First-principles data

Calculations on C1b NiMnSb with DFT (PBEsol) yield a net magnetic moment of 1.33 μB/atom. Experiment gives it a saturation moment per atom of 1.28 μB (C1b).